First-principles data

cubic boron nitride, V_{B}-V_{N} complex, spin-1/2 center with charge -1, near-Cs symmetry
functional: r²SCAN on HSE06 geometries
combined contribution of all boron atoms to the net spin magnetisation: -0.02 electrons
combined contribution of all nitrogen atoms to the net spin magnetisation: 1.02 electrons

4H-SiC (space group P63mc), B on C's site next to interstitial O, 4H polytype, charge +2, spin 1/2, on the quasi-cubic site of C, about Cs symmetry
functional: PBEsol on HSE06 geometries
combined contribution of all boron atoms to the net spin magnetisation: 0.23 electrons
combined contribution of all carbon atoms to the net spin magnetisation: 0.42 electrons
combined contribution of all oxygen atoms to the net spin magnetisation: 0.10 electrons
combined contribution of all silicon atoms to the net spin magnetisation: 0.25 electrons